Calculated properties

- TiNiAl4 (P-1): DFT-LDA average DOS within approximately ±0.4 eV of the Fermi level 0.529 states/eV per atom
- HoMg2 (Fd-3m): MACE-MPA-0 (machine-learned potential) formation enthalpy -0.06 eV per atom
- orthorhombic carbon tetrachloride (CCl4) (Cmc2_1): SevenNet-0+D3(BJ) (machine-learned potential) (remark: doubtful: it relaxed to a cell whose proportions differ from the given one's by over 8%) V/N 26.3 Å³ per atom
- monoclinic SnZnCu2STe3 (Cm): PBEsol+D3(BJ) average DOS within approximately ±0.2 eV of the Fermi level 0.104 states/eV per atom